First-principles data

4H-SiC (space group P63mc), Sc on Si's site next to interstitial H, 4H polytype, charge 0, Cs symmetry; PBEsol at r2SCAN's lattice; H–C bond length at the defect 1.103 Å
carbon (C) (space group Fd$\bar{3}$m), interstitial hydrogen neighboring aluminum at a substitutional site, defect charge 0, Cs point symmetry; HSE06 at r2SCAN's lattice; H–C bond length at the defect 1.097 Å